Relaxed structures from a DFT study of these cases:
- a 2-atom Nb cluster on α-cristobalite SiO2(101) with 2.4 OSiMe3 and 2.4 OH per nm²
- a single Nb adatom on α-cristobalite SiO2(101) with 2.4 OSiMe3 and 2.4 OH per nm²
- a 3-atom Nb cluster on α-cristobalite SiO2(101) with 2.4 OSiMe3 and 2.4 OH per nm²
- a 4-atom Nb cluster on α-cristobalite SiO2(101) with 2.4 OSiMe3 and 2.4 OH per nm²
- a 5-atom Nb cluster on α-cristobalite SiO2(101) with 2.4 OSiMe3 and 2.4 OH per nm²
- a 6-atom Nb cluster on α-cristobalite SiO2(101) with 2.4 OSiMe3 and 2.4 OH per nm²

They can include metastable forms and reference structures, such as a clean host or a free molecule. Learned potentials proposed many of the starting structures, and made any amorphous part.

A slab (C12H48Nb2O64Si36), relaxed in r2SCAN+rVV10 with the first 40 atoms held:
162
Lattice="12.8567 0 0 -2.0524 12.6918 0 0 0 30.6" pbc="T T F"
H 7.08 2.814 2
H 3.353 5.987 2
H -0.375 9.16 2
H 8.755 12.333 2
H 1.73 0.184 2.474
H 10.859 3.357 2.474
H 7.132 6.53 2.474
H 3.405 9.703 2.474
O 5.86 1.102 3.332
O 2.133 4.275 3.332
O 11.262 7.448 3.332
O 7.535 10.621 3.332
Si 6.589 2.542 3.355
Si 2.862 5.715 3.355
Si -0.866 8.888 3.355
Si 8.264 12.061 3.355
Si 2.254 0.294 3.843
O 9.266 0.518 3.774
Si 11.383 3.467 3.843
O 5.539 3.691 3.774
Si 7.656 6.64 3.843
O 1.812 6.864 3.774
Si 3.929 9.813 3.843
O 10.942 10.037 3.774
O 0 2.816 3.898
O 9.129 5.989 3.898
O 5.402 9.162 3.898
O 1.675 12.335 3.898
Si 5.232 0.017 4.345
O 2.383 1.84 4.29
Si 1.505 3.19 4.345
O 11.512 5.013 4.29
Si 10.634 6.363 4.345
O 7.785 8.186 4.29
Si 6.907 9.536 4.345
O 4.058 11.358 4.29
O 7.806 2.577 4.414
O 4.078 5.75 4.414
O 0.351 8.923 4.414
O 9.48 12.096 4.414
Si 9.104 1.725 4.831
Si 5.377 4.892 4.847
Si 1.651 8.065 4.838
O 10.411 2.672 4.866
O 6.681 5.845 4.864
O 2.95 9.025 4.867
Si 10.781 11.236 4.859
O -0.773 12.192 4.865
O 5.259 0.623 5.841
O 1.542 3.814 5.84
O 10.658 7.026 5.817
O 6.914 10.15 5.846
O 8.873 1.134 6.306
O 5.178 4.293 6.332
O 1.459 7.435 6.308
O 10.621 10.657 6.363
O 9.431 5.196 7.201
Si 4.772 0.331 7.347
O 0.414 1.975 7.306
Si 1.06 3.454 7.338
Si 10.133 6.65 7.294
O 5.684 8.372 7.318
Si 6.403 9.816 7.346
O 1.974 11.585 7.4
O 11.052 0.616 7.699
Si 9.575 1.255 7.749
O 3.71 1.452 7.801
O 7.308 3.755 7.823
Si 5.831 4.413 7.807
O -0.06 4.511 7.836
Si 2.097 7.533 7.785
O 9.061 7.734 7.812
O 5.356 10.944 7.845
O 3.572 6.899 7.863
Si -1.672 10.743 7.881
O -0.169 10.143 7.979
O 9.713 2.79 8.242
O 2.209 9.086 8.238
Si 12.507 0.962 8.313
Si 8.818 4.136 8.26
O 5.978 5.952 8.273
O 11.385 6.664 8.309
O 6.021 0.385 8.362
O 2.288 3.553 8.382
Si 5.066 7.295 8.365
O 7.644 9.856 8.378
Si 1.365 10.448 8.359
O -1.579 12.269 8.407
O 8.65 0.436 8.771
O 4.886 3.606 8.835
Si -0.207 5.795 8.806
O 1.122 6.721 8.775
O 10.227 9.876 8.844
Si 5.262 12.219 8.832
Si 3.566 2.674 8.851
Si 8.893 8.956 8.865
O 12.419 1.571 9.813
O 8.919 4.714 9.772
H 12.07 2.46 9.932
O 5.154 7.836 9.872
O 1.557 10.87 9.949
H 8.369 5.466 10.009
H 1.429 11.784 10.232
O 3.351 2.077 10.329
O -0.43 5.33 10.332
O 8.638 8.371 10.334
H 4.407 8.199 10.423
H -0.446 8.393 10.39
O 5.108 11.825 10.38
H 7.589 2.294 10.667
H 10.781 8 10.914
H 5.906 1.858 10.962
H 6.673 6.122 11.15
C -1.033 7.988 11.225
H 6.262 9.904 11.239
H 9.827 0.649 11.329
H 3.771 5.029 11.261
H 2.008 6.744 11.299
C 6.913 1.815 11.38
H 0.878 3.643 11.414
Nb 2.015 9.095 11.458
Si 7.469 0.071 11.718
Si -0.4 6.303 11.689
H 5.16 4.087 11.786
Si 7.946 8.142 11.826
Si 3.124 2.698 11.864
C 4.104 4.279 11.983
H 8.155 5.644 12.031
C 7.353 6.381 11.966
C 9.287 0.115 12.115
H 0.77 2.017 12.09
C 1.311 2.963 12.148
H -0.921 8.679 12.069
C 6.517 9.297 12.106
C 1.371 6.598 12.193
H 7.681 11.817 12.213
H 6.932 2.418 12.293
H 5.633 8.681 12.34
H 10.415 5.324 12.649
H 3.433 11.633 12.599
H 1.857 5.811 12.767
H 3.34 0.44 12.879
H 6.767 6.296 12.887
H 1.428 7.512 12.861
H 4.026 4.726 12.978
C 11.45 5.433 12.981
Nb 3.373 9.467 13.039
H 6.725 9.944 12.959
H 9.454 0.653 13.053
C 3.734 1.44 13.085
H 4.82 1.38 13.095
H 1.153 3.385 13.144
H 9.64 9.477 13.052
C 4.409 11.934 13.059
H 11.846 4.432 13.164
H 9.994 7.755 13.225
C 9.191 8.488 13.167
H 4.965 11.075 13.466
H 11.452 5.976 13.929
H 4.168 12.565 13.915
H 3.407 1.712 14.092
H 8.662 8.477 14.125

A slab (C12H48Nb2O64Si36), relaxed in r2SCAN+rVV10 with the first 40 atoms held:
162
Lattice="12.8567 0 0 -2.0524 12.6918 0 0 0 30.6" pbc="T T F"
H 7.08 2.814 2
H 3.353 5.987 2
H -0.375 9.16 2
H 8.755 12.333 2
H 1.73 0.184 2.474
H 10.859 3.357 2.474
H 7.132 6.53 2.474
H 3.405 9.703 2.474
O 5.86 1.102 3.332
O 2.133 4.275 3.332
O 11.262 7.448 3.332
O 7.535 10.621 3.332
Si 6.589 2.542 3.355
Si 2.862 5.715 3.355
Si -0.866 8.888 3.355
Si 8.264 12.061 3.355
Si 2.254 0.294 3.843
O 9.266 0.518 3.774
Si 11.383 3.467 3.843
O 5.539 3.691 3.774
Si 7.656 6.64 3.843
O 1.812 6.864 3.774
Si 3.929 9.813 3.843
O 10.942 10.037 3.774
O 0 2.816 3.898
O 9.129 5.989 3.898
O 5.402 9.162 3.898
O 1.675 12.335 3.898
Si 5.232 0.017 4.345
O 2.383 1.84 4.29
Si 1.505 3.19 4.345
O 11.512 5.013 4.29
Si 10.634 6.363 4.345
O 7.785 8.186 4.29
Si 6.907 9.536 4.345
O 4.058 11.358 4.29
O 7.806 2.577 4.414
O 4.078 5.75 4.414
O 0.351 8.923 4.414
O 9.48 12.096 4.414
Si 9.103 1.724 4.83
Si 5.377 4.893 4.849
Si 1.648 8.067 4.842
Si 10.776 11.233 4.849
O 10.412 2.67 4.867
O 6.681 5.847 4.864
O 2.955 9.016 4.865
O -0.779 12.194 4.871
O 5.259 0.632 5.835
O 1.542 3.795 5.846
O 10.699 7.01 5.825
O 6.939 10.169 5.841
O 8.878 1.117 6.3
O 5.192 4.312 6.342
O 1.423 7.476 6.322
O 10.578 10.616 6.336
Si 4.772 0.288 7.338
O 9.529 5.192 7.256
Si 10.225 6.647 7.324
O 5.764 8.339 7.262
Si 6.447 9.8 7.337
O 2.001 11.533 7.321
O 0.437 2.027 7.436
Si 1.111 3.499 7.37
O 11.068 0.609 7.677
Si 9.574 1.23 7.744
O 3.588 6.936 7.722
O 3.72 1.416 7.809
O 7.356 3.816 7.801
Si 5.856 4.407 7.814
Si 2.114 7.592 7.777
O 9.156 7.752 7.817
O -0.152 10.071 7.848
Si -1.632 10.69 7.811
O 0.023 4.58 7.857
O 5.37 10.87 7.887
O 9.712 2.758 8.238
O 6.047 0.343 8.326
Si 12.516 0.926 8.293
Si 8.867 4.132 8.284
O 5.938 5.941 8.335
Si 5.06 7.296 8.28
O 2.254 9.123 8.268
O -1.537 12.237 8.316
O 2.371 3.572 8.37
O 11.464 6.697 8.352
O 7.684 9.826 8.378
Si 1.349 10.47 8.36
O 8.672 0.373 8.752
O 4.959 3.541 8.83
O 1.206 6.77 8.818
Si 5.264 12.18 8.838
Si 3.615 2.642 8.854
Si -0.116 5.842 8.863
Si 8.937 8.944 8.884
O 10.249 9.935 8.884
O 8.964 4.671 9.806
O 5.027 7.883 9.793
O 12.328 1.335 9.877
O 1.382 11.051 9.855
H 4.569 8.714 9.954
H 8.379 5.381 10.086
H -0.015 2.033 10.307
O 3.364 2.094 10.336
H 0.545 11.246 10.349
O -0.296 5.34 10.375
O 8.711 8.362 10.354
O 5.107 11.793 10.389
H 7.542 2.264 10.551
H -0.125 8.392 10.78
Nb 10.362 11.796 10.807
H 6.629 6.124 10.87
H 5.899 1.799 10.997
H 11.01 8.031 10.954
H 9.83 0.809 11.163
H 3.684 5.043 11.248
H 6.348 9.888 11.153
C 6.938 1.798 11.333
H 0.833 3.486 11.364
C -0.874 7.931 11.431
Si 7.537 0.072 11.703
H 5.111 4.133 11.742
Si -0.38 6.182 11.818
C 7.193 6.349 11.778
Si 7.922 8.067 11.795
H 7.806 11.841 11.81
C 9.397 0.14 11.911
Si 3.139 2.692 11.871
C 4.057 4.309 11.967
H 7.928 5.564 11.971
H 2.017 6.747 11.951
H 0.88 1.814 12.053
C 1.298 2.831 12.107
C 6.589 9.331 12.057
H 7.012 2.435 12.219
H 10.29 5.185 12.373
H -0.896 8.523 12.354
H 5.669 8.858 12.408
Nb -1.265 11.402 12.455
C 1.286 6.305 12.634
H 6.469 6.295 12.596
H 6.911 10.045 12.816
H 3.443 0.466 12.878
H 9.679 0.518 12.897
H 11.616 4.184 12.947
C 11.271 5.216 12.852
H 3.567 11.854 12.943
H 3.996 4.758 12.961
H 1.684 5.358 12.991
C 3.788 1.479 13.112
H 1.031 3.215 13.094
H 4.876 1.467 13.162
H 9.902 7.441 13.188
C 9.113 8.189 13.212
H 9.573 9.183 13.232
C 4.62 12.029 13.172
H 1.198 6.978 13.492
H 5.059 11.077 13.468
H 11.156 5.624 13.858
H 6.72 0.01 14.032
H 3.408 1.726 14.107
H 8.553 8.06 14.144

A slab (C12H48Nb2O64Si36), relaxed in r2SCAN+rVV10 with the first 40 atoms held:
162
Lattice="12.8567 0 0 -2.0524 12.6918 0 0 0 30.6" pbc="T T F"
H 7.08 2.814 2
H 3.353 5.987 2
H -0.375 9.16 2
H 8.755 12.333 2
H 1.73 0.184 2.474
H 10.859 3.357 2.474
H 7.132 6.53 2.474
H 3.405 9.703 2.474
O 5.86 1.102 3.332
O 2.133 4.275 3.332
O 11.262 7.448 3.332
O 7.535 10.621 3.332
Si 6.589 2.542 3.355
Si 2.862 5.715 3.355
Si -0.866 8.888 3.355
Si 8.264 12.061 3.355
Si 2.254 0.294 3.843
O 9.266 0.518 3.774
Si 11.383 3.467 3.843
O 5.539 3.691 3.774
Si 7.656 6.64 3.843
O 1.812 6.864 3.774
Si 3.929 9.813 3.843
O 10.942 10.037 3.774
O 0 2.816 3.898
O 9.129 5.989 3.898
O 5.402 9.162 3.898
O 1.675 12.335 3.898
Si 5.232 0.017 4.345
O 2.383 1.84 4.29
Si 1.505 3.19 4.345
O 11.512 5.013 4.29
Si 10.634 6.363 4.345
O 7.785 8.186 4.29
Si 6.907 9.536 4.345
O 4.058 11.358 4.29
O 7.806 2.577 4.414
O 4.078 5.75 4.414
O 0.351 8.923 4.414
O 9.48 12.096 4.414
Si 9.106 1.723 4.83
Si 1.651 8.07 4.833
O 10.41 2.673 4.867
Si 5.375 4.893 4.854
O 6.684 5.839 4.863
O 2.951 9.027 4.865
Si 10.775 11.235 4.854
O -0.774 12.188 4.866
O 5.307 0.61 5.843
O 10.669 6.979 5.844
O 6.969 10.175 5.83
O 1.49 3.782 5.86
O 8.892 1.096 6.293
O 5.152 4.328 6.349
O 1.433 7.487 6.311
O 10.572 10.642 6.345
O 5.676 8.347 7.147
O 9.376 5.19 7.236
O 1.738 11.668 7.248
Si 4.668 0.343 7.29
Si 10.097 6.637 7.319
Si 6.386 9.788 7.285
O 0.239 2.044 7.367
Si 0.965 3.494 7.369
O 3.694 1.561 7.648
O 5.29 10.915 7.706
Si 9.481 1.24 7.781
Si 5.754 4.464 7.848
O 3.53 6.977 7.836
Si 2.059 7.616 7.789
O 9.027 7.764 7.759
O 10.943 0.568 7.903
O 7.219 3.784 7.879
O -0.073 4.628 7.855
Si 11.097 10.737 7.87
O -0.269 10.095 7.984
O 9.608 2.777 8.234
O 2.209 9.222 8.162
Si 8.736 4.139 8.287
O 5.887 5.999 8.325
Si 5.042 7.384 8.301
Si 1.244 10.527 8.266
O 5.818 0.221 8.425
Si 12.445 0.966 8.374
O 2.198 3.531 8.415
O 11.269 6.643 8.429
O 7.549 9.809 8.403
O -1.614 12.277 8.35
O 8.446 0.447 8.73
Si 3.507 2.676 8.809
O 1.028 6.879 8.758
Si 5.141 12.127 8.757
O 4.788 3.658 8.862
Si -0.234 5.872 8.889
Si 8.831 8.929 8.867
O 10.123 9.917 8.851
O 5.086 8.169 9.693
O 12.481 1.641 9.847
O 8.71 4.738 9.789
O 1.535 10.985 9.83
H 1.41 11.905 10.095
O 3.346 1.894 10.2
H 9.543 4.926 10.231
O 8.616 8.332 10.334
Nb 3.494 9.582 10.268
O 5.076 11.544 10.283
H 8.159 12.333 10.325
O -0.341 5.454 10.433
H 12.207 1.124 10.606
H 2.291 8.227 10.574
H 2.562 5.577 10.699
H -0.002 8.429 10.808
H 6.932 1.636 10.926
H 7.973 10.75 11.071
H 8.646 1.899 11.179
C 7.808 11.817 11.219
H 6.329 6.46 11.272
Nb 3.809 7.519 11.412
H 10.351 6.197 11.525
C 7.778 1.355 11.558
Si 6.014 12.196 11.554
H 4.423 4.312 11.704
C 2.253 5.931 11.712
Si 0.438 6.168 11.776
Si 8.38 7.717 11.849
C -0.17 7.943 11.772
H 5.021 0.094 11.851
Si 3.473 2.032 11.852
H 4.369 9.299 11.918
H 1.243 3.08 11.961
H 5.688 3.127 12.02
H -1.236 8 12
C 6.618 7.133 12.085
H 5.968 8.024 12.131
H 8.416 12.128 12.074
H 8.936 5.326 12.164
C 9.495 6.262 12.199
C 4.661 3.405 12.263
C 4.142 0.389 12.432
H 1.178 1.376 12.434
H 2.541 5.146 12.417
H 1.352 12.277 12.361
C 1.76 2.298 12.521
H 0.375 8.524 12.521
H 7.569 1.715 12.568
H 9.745 9.486 12.918
H 12.073 4.404 13.047
H 6.553 6.597 13.035
C 8.764 9.041 13.104
H 8.027 9.843 13.124
H 9.901 6.359 13.207
C 5.5 11.468 13.179
H 4.618 3.653 13.327
C -0.231 5.309 13.31
H 5.759 10.415 13.273
H 4.426 11.549 13.352
H 4.45 0.439 13.48
H 1.772 2.586 13.575
H -0.896 5.949 13.893
H 0.595 5.015 13.959
H 6.016 12.026 13.967
H 8.788 8.591 14.1

A slab (C12H48Nb2O64Si36), relaxed in PBEsol with the first 40 atoms held:
162
Lattice="12.8567 0 0 -2.0524 12.6918 0 0 0 30.6" pbc="T T F"
H 7.08 2.814 2
H 3.353 5.987 2
H -0.375 9.16 2
H 8.755 12.333 2
H 1.73 0.184 2.474
H 10.859 3.357 2.474
H 7.132 6.53 2.474
H 3.405 9.703 2.474
O 5.86 1.102 3.332
O 2.133 4.275 3.332
O 11.262 7.448 3.332
O 7.535 10.621 3.332
Si 6.589 2.542 3.355
Si 2.862 5.715 3.355
Si -0.866 8.888 3.355
Si 8.264 12.061 3.355
Si 2.254 0.294 3.843
O 9.266 0.518 3.774
Si 11.383 3.467 3.843
O 5.539 3.691 3.774
Si 7.656 6.64 3.843
O 1.812 6.864 3.774
Si 3.929 9.813 3.843
O 10.942 10.037 3.774
O 0 2.816 3.898
O 9.129 5.989 3.898
O 5.402 9.162 3.898
O 1.675 12.335 3.898
Si 5.232 0.017 4.345
O 2.383 1.84 4.29
Si 1.505 3.19 4.345
O 11.512 5.013 4.29
Si 10.634 6.363 4.345
O 7.785 8.186 4.29
Si 6.907 9.536 4.345
O 4.058 11.358 4.29
O 7.806 2.577 4.414
O 4.078 5.75 4.414
O 0.351 8.923 4.414
O 9.48 12.096 4.414
Si 1.653 8.066 4.833
Si 9.103 1.715 4.865
O 10.417 2.668 4.881
Si 5.381 4.892 4.863
O 6.689 5.846 4.881
O 2.954 9.027 4.885
Si 10.775 11.238 4.86
O -0.765 12.186 4.885
O 10.688 7.011 5.84
O 7.013 10.144 5.841
O 5.304 0.617 5.852
O 1.483 3.786 5.876
O 1.43 7.407 6.288
O 8.866 1.148 6.36
O 5.185 4.318 6.367
O 10.532 10.677 6.366
O 9.518 5.146 7.222
Si 10.192 6.618 7.333
Si 4.798 0.372 7.367
O 0.318 1.99 7.392
Si 1.03 3.451 7.402
O 5.689 8.474 7.357
Si 6.484 9.882 7.351
O 1.92 11.658 7.389
O 3.751 1.546 7.746
Si 2.143 7.576 7.726
O 5.582 11.149 7.74
O 3.617 6.945 7.761
O -0.204 10.132 7.832
O 10.963 0.561 7.853
Si 9.468 1.217 7.868
O 7.313 3.821 7.886
Si 5.835 4.49 7.85
O 9.087 7.674 7.875
Si -1.71 10.739 7.863
O -0.036 4.528 8.011
O 2.212 9.147 8.131
Si 8.841 4.149 8.318
O 5.992 6.034 8.308
Si 1.312 10.462 8.267
Si 12.442 0.94 8.396
O 9.681 2.765 8.356
O 2.282 3.552 8.428
O 11.427 6.682 8.388
Si 5.065 7.387 8.401
O 7.701 9.843 8.429
O 5.988 0.414 8.454
O -1.595 12.255 8.451
O 1.203 6.805 8.787
O 8.518 0.476 8.929
Si 3.596 2.707 8.864
O 4.883 3.695 8.906
Si -0.121 5.881 8.906
Si 8.93 8.917 8.911
O 10.277 9.833 8.884
Si 5.145 12.121 9.006
H 4.159 10.723 9.253
O 8.987 4.795 9.81
O 12.418 1.517 9.925
O 4.985 7.887 9.904
O 1.263 10.877 9.904
H 11.981 2.379 10.037
H 8.481 5.607 9.99
H 0.698 11.658 10.079
O 3.387 2.034 10.316
O 8.68 8.365 10.41
O -0.194 5.634 10.521
H -0.569 8.812 10.483
O 5.21 12.076 10.726
Nb 3.325 10.879 10.847
H 10.387 0.202 10.904
H 8.585 2.582 10.858
H 1.932 8.206 10.903
H 6.839 2.304 10.96
H 6.576 6.144 11.045
H 5.95 9.636 11.064
H 10.887 8.097 11.296
C -0.897 8.307 11.405
Nb 3.896 8.787 11.398
C 7.795 2.154 11.49
H 2.621 6.542 11.483
Si 0.114 6.783 11.697
C 1.933 7.379 11.693
Si 7.836 8.136 11.827
Si 8.094 0.354 11.86
C 7.214 6.383 11.912
C 7.867 12.67 11.875
H 0.75 1.722 11.989
Si 3.211 2.042 11.961
H 1.179 3.442 11.991
H 8.018 5.635 12.006
C 6.392 9.31 12.036
H 4.64 0.033 12.106
H 8.097 11.625 12.131
H -0.766 9.018 12.238
H 0.827 12.251 12.182
H 4.217 4.277 12.322
C 1.455 2.458 12.405
H 7.762 2.738 12.425
C 3.633 0.293 12.52
H 5.437 3.006 12.543
H 10.403 0.62 12.631
H 6.661 10.222 12.585
C 4.385 3.267 12.731
H 2.136 7.793 12.717
H 5.645 8.785 12.698
H 6.574 6.287 12.809
H 9.443 9.475 13.179
C -0.234 5.958 13.328
H 9.812 7.739 13.319
C 8.994 8.472 13.255
H 11.586 5.584 13.351
H 1.328 2.496 13.499
H 0.435 5.101 13.503
C 5.284 12.611 13.514
H 3.7 0.208 13.617
H 5.077 11.529 13.604
H 6.381 0.448 13.674
H 4.231 3.316 13.822
H -0.106 6.67 14.159
H 8.427 8.428 14.2
H 8.023 0.224 14.324

A slab (C12H48Nb2O64Si36), relaxed in rev-vdW-DF2 with the first 40 atoms held:
162
Lattice="12.8567 0 0 -2.0524 12.6918 0 0 0 30.6" pbc="T T F"
H 7.08 2.814 2
H 3.353 5.987 2
H -0.375 9.16 2
H 8.755 12.333 2
H 1.73 0.184 2.474
H 10.859 3.357 2.474
H 7.132 6.53 2.474
H 3.405 9.703 2.474
O 5.86 1.102 3.332
O 2.133 4.275 3.332
O 11.262 7.448 3.332
O 7.535 10.621 3.332
Si 6.589 2.542 3.355
Si 2.862 5.715 3.355
Si -0.866 8.888 3.355
Si 8.264 12.061 3.355
Si 2.254 0.294 3.843
O 9.266 0.518 3.774
Si 11.383 3.467 3.843
O 5.539 3.691 3.774
Si 7.656 6.64 3.843
O 1.812 6.864 3.774
Si 3.929 9.813 3.843
O 10.942 10.037 3.774
O 0 2.816 3.898
O 9.129 5.989 3.898
O 5.402 9.162 3.898
O 1.675 12.335 3.898
Si 5.232 0.017 4.345
O 2.383 1.84 4.29
Si 1.505 3.19 4.345
O 11.512 5.013 4.29
Si 10.634 6.363 4.345
O 7.785 8.186 4.29
Si 6.907 9.536 4.345
O 4.058 11.358 4.29
O 7.806 2.577 4.414
O 4.078 5.75 4.414
O 0.351 8.923 4.414
O 9.48 12.096 4.414
Si 9.107 1.718 4.855
O 10.418 2.675 4.892
Si 5.377 4.886 4.86
O 6.688 5.845 4.891
Si 1.652 8.059 4.853
O 2.956 9.027 4.893
Si 10.775 11.233 4.867
O -0.765 12.187 4.894
O 10.665 7.031 5.838
O 6.927 10.2 5.84
O 5.296 0.615 5.862
O 1.51 3.818 5.861
O 8.909 1.101 6.341
O 5.174 4.232 6.332
O 1.471 7.377 6.312
O 10.533 10.642 6.363
O 9.608 5.093 7.211
O 5.831 8.288 7.224
Si 10.243 6.587 7.346
Si 6.483 9.767 7.346
Si 4.83 0.264 7.377
O 0.523 1.91 7.362
Si 1.134 3.419 7.395
O 2.026 11.513 7.362
O 11.137 0.541 7.725
O 7.416 3.66 7.693
O 3.703 6.853 7.744
O -0.148 10.023 7.734
Si 9.64 1.167 7.788
Si 5.928 4.314 7.772
Si 2.211 7.476 7.757
Si -1.644 10.659 7.84
O 3.752 1.362 7.875
O 9.122 7.583 7.98
O 5.394 10.81 7.974
O 0.01 4.407 8.05
Si 8.897 4.059 8.249
O 6.114 5.856 8.241
O 2.28 9.043 8.194
O 9.78 2.695 8.338
O 11.536 6.641 8.326
Si 5.206 7.213 8.289
O 7.758 9.816 8.347
Si 1.348 10.354 8.263
O 6.092 0.308 8.407
Si 12.604 0.88 8.356
O 2.434 3.55 8.362
O -1.475 12.172 8.433
O 8.732 0.304 8.812
O 1.307 6.641 8.803
Si 3.666 2.626 8.894
O 5.042 3.496 8.858
Si -0.07 5.787 8.92
Si 8.957 8.897 8.939
O 10.325 9.783 8.873
Si 5.311 12.124 8.928
O 8.886 4.684 9.757
O 5.281 7.757 9.806
O 12.522 1.461 9.881
H 8.329 5.468 9.905
O 1.264 10.751 9.883
H 12.213 2.376 9.997
H 4.686 8.629 10.044
H 0.708 11.514 10.134
H -0.275 8.628 10.334
O 3.414 2.091 10.395
O -0.255 5.518 10.512
O 8.638 8.472 10.46
H 8.149 2.354 10.583
O 5.211 11.845 10.564
H 6.469 1.986 11.031
H 10.99 8.208 10.993
Nb 3.351 10.466 10.963
H 10.368 0.577 11.082
H 2.236 7.286 11.222
C -0.799 8.266 11.23
H 3.938 5.055 11.271
C 7.516 1.923 11.368
H 6.853 6.064 11.42
H 8.031 11.551 11.401
H 5.851 9.445 11.493
H 1.012 3.711 11.588
C 7.793 12.569 11.747
Si 7.992 0.162 11.779
H 5.337 4.098 11.793
Si -0.086 6.635 11.771
Si 3.277 2.729 11.942
C 4.279 4.31 12.007
H 8.511 5.724 12.028
Si 8.013 8.185 11.982
H -0.657 9.026 12.015
C 7.626 6.366 12.145
Nb 3.806 8.76 12.051
H 0.913 2.058 12.24
C 1.72 6.993 12.177
H 7.622 2.564 12.258
C 1.467 3.007 12.3
C 6.468 9.173 12.394
H 2.252 6.161 12.652
H 8.213 12.685 12.759
H 3.587 0.454 12.924
H 1.705 7.876 12.862
H 6.74 10.103 12.903
H 4.227 4.778 13.003
H 10.836 5.67 12.989
H 5.065 1.431 13.075
C 3.969 1.467 13.13
H 7.21 6.176 13.148
H 5.887 8.562 13.129
H 9.601 9.766 13.063
C 11.893 5.862 13.228
H 1.34 3.414 13.316
H 10.17 8.095 13.275
C 9.277 8.73 13.252
H -0.502 4.901 13.497
H 4.154 12.325 13.467
C 5.247 12.424 13.461
H 5.648 11.492 13.877
H 7.58 0.558 14.141
H -0.924 6.518 14.111
H 3.697 1.722 14.166
H 8.815 8.702 14.252

A slab (C12H48Nb2O64Si36), relaxed in PBEsol with the first 40 atoms held:
162
Lattice="12.8567 0 0 -2.0524 12.6918 0 0 0 30.6" pbc="T T F"
H 7.08 2.814 2
H 3.353 5.987 2
H -0.375 9.16 2
H 8.755 12.333 2
H 1.73 0.184 2.474
H 10.859 3.357 2.474
H 7.132 6.53 2.474
H 3.405 9.703 2.474
O 5.86 1.102 3.332
O 2.133 4.275 3.332
O 11.262 7.448 3.332
O 7.535 10.621 3.332
Si 6.589 2.542 3.355
Si 2.862 5.715 3.355
Si -0.866 8.888 3.355
Si 8.264 12.061 3.355
Si 2.254 0.294 3.843
O 9.266 0.518 3.774
Si 11.383 3.467 3.843
O 5.539 3.691 3.774
Si 7.656 6.64 3.843
O 1.812 6.864 3.774
Si 3.929 9.813 3.843
O 10.942 10.037 3.774
O 0 2.816 3.898
O 9.129 5.989 3.898
O 5.402 9.162 3.898
O 1.675 12.335 3.898
Si 5.232 0.017 4.345
O 2.383 1.84 4.29
Si 1.505 3.19 4.345
O 11.512 5.013 4.29
Si 10.634 6.363 4.345
O 7.785 8.186 4.29
Si 6.907 9.536 4.345
O 4.058 11.358 4.29
O 7.806 2.577 4.414
O 4.078 5.75 4.414
O 0.351 8.923 4.414
O 9.48 12.096 4.414
Si 9.107 1.721 4.845
O 10.416 2.675 4.883
Si 5.38 4.892 4.862
O 6.687 5.849 4.881
Si 1.65 8.067 4.851
O 2.962 9.017 4.881
Si 10.778 11.23 4.856
O -0.776 12.196 4.885
O 5.276 0.645 5.841
O 10.697 7.006 5.834
O 1.5 3.79 5.863
O 6.948 10.167 5.852
O 8.907 1.103 6.323
O 1.426 7.476 6.341
O 10.579 10.583 6.338
O 5.194 4.32 6.368
O 5.788 8.38 7.345
O 1.979 11.582 7.327
Si 4.773 0.327 7.353
Si 1.095 3.566 7.417
O 9.524 5.266 7.381
Si 10.236 6.716 7.358
Si 6.472 9.847 7.371
O 0.361 2.127 7.569
O 3.613 6.941 7.722
O 11.071 0.578 7.781
Si 9.591 1.254 7.782
O 3.725 1.475 7.808
O 7.369 3.82 7.827
Si 5.868 4.425 7.845
Si 2.151 7.639 7.784
O 9.179 7.858 7.811
O -0.115 10.038 7.83
Si -1.576 10.715 7.793
O 0.051 4.694 7.926
O 5.398 10.941 7.897
O 9.771 2.799 8.221
O 2.34 9.181 8.238
O -1.422 12.293 8.18
Si 5.069 7.312 8.332
O 6.03 0.378 8.376
Si 12.539 0.914 8.366
O 2.391 3.646 8.381
Si 8.873 4.142 8.352
O 5.966 5.961 8.376
O 11.489 6.826 8.376
O 7.709 9.912 8.426
Si 1.372 10.492 8.373
O 8.65 0.47 8.826
Si 3.612 2.688 8.878
O 4.974 3.574 8.891
Si -0.097 5.972 8.917
O 1.24 6.887 8.887
Si 8.966 9.017 8.921
O 10.292 10.017 8.925
Si 5.266 12.227 8.888
O 8.939 4.561 9.918
O 4.986 7.855 9.867
O 1.379 11.035 9.886
O 12.411 1.176 9.996
H 4.559 8.716 10.011
H 8.3 5.21 10.263
H 0.047 1.897 10.442
O 3.318 2.122 10.353
O 8.767 8.402 10.39
H 0.484 11.177 10.367
O 5.113 11.789 10.433
O -0.325 5.545 10.459
Nb 10.661 11.57 10.745
H 7.531 2.291 10.85
H 6.751 6.123 10.895
H -0.043 8.669 10.993
H 5.857 1.751 11.14
H 6.334 9.914 11.188
H 9.809 0.688 11.286
H 11.055 8.324 11.257
H 0.75 3.443 11.399
C 6.879 1.741 11.547
H 3.755 4.925 11.632
C -0.783 8.181 11.657
Si 7.502 0.002 11.818
C 7.304 6.362 11.82
Si 7.961 8.114 11.834
Si 3.05 2.549 11.941
Si -0.3 6.381 11.908
H 2.13 6.853 11.887
H 8.085 5.613 12.028
C 9.347 0.1 12.096
H 5.106 3.883 12.133
C 6.561 9.309 12.077
H 7.806 11.815 12.141
H 0.734 1.774 12.159
C 1.205 2.779 12.158
C 4.036 4.092 12.294
Nb -1.146 10.751 12.288
H 5.645 8.768 12.362
H 6.878 2.294 12.501
H 10.388 5.375 12.577
H 6.568 6.265 12.637
C 1.42 6.423 12.612
H 3.085 0.203 12.672
H -0.677 8.606 12.696
H 1.785 5.427 12.9
H 6.818 10 12.894
H 9.561 0.623 13.044
C 3.547 1.142 13.043
C 11.393 5.446 13.02
H 3.487 11.698 12.96
H 4.635 0.999 13.084
H 0.972 3.218 13.143
H 11.766 4.417 13.153
C 4.544 11.867 13.221
H 3.908 4.429 13.336
H 9.938 7.58 13.305
C 9.115 8.306 13.28
H 9.54 9.332 13.271
H 1.432 7.064 13.51
H 4.986 10.894 13.476
H 11.311 5.908 14.016
H 3.185 1.318 14.07
H 4.576 12.5 14.123
H 8.526 8.187 14.207
